{"compound": "Hf4Te3Se", "space_group": "C2", "method": "LDA", "remark": "doubtful: it includes the strain energy of another functional's geometry", "ΔH_mix relative to HfSe (I41md) and HfTe (I41md) [meV per atom]": 37.49}
{"compound": "Hf4TeSe3", "space_group": "C2", "method": "HSE06", "remark": "doubtful: it includes the strain energy of another functional's geometry", "ΔH_mix relative to HfSe (I41md) and HfTe (I41md) [meV per atom]": 44.66}
{"compound": "monoclinic ordered HfTe0.5Se0.5", "space_group": "No. 7", "method": "PBEsol", "ΔH_mix relative to HfSe (I41md) and HfTe (I41md) [meV per atom]": 62.43}